DFT results

HSE12s predicts that a (001)-oriented surface of CaSnF₆ (Fm3̄m, no. 225) (8.4 Å slab) has a conduction band minimum below the vacuum level of 3.60 eV.